| compound | case | theory | remark | stable charge across the gap of amorphous InGa3Zn2O8 [e] |
|---|---|---|---|---|
| interstitial-type Zn defect near the boundary of non-crystalline Al₂O₃ on non-crystalline InGa₃Zn₂O₈ | 4.7 Å into the amorphous InGa3Zn2O8 from interface 2, bonded to 5 O at charge +2 | TASK | one site in one model; shallow levels aren't counted; includes a wider rearrangement of the stack; the defect moves or rebonds away from this site | 2 |